CrPt4 (I4/m) was studied in DFT-PBEsol (remark: not the ground state), where its B_0 equals 261 GPa.
Rh3Pd3Zn3InGa2 (#35) was studied in DFT-PBEsol, where its B_0 equals 179 GPa.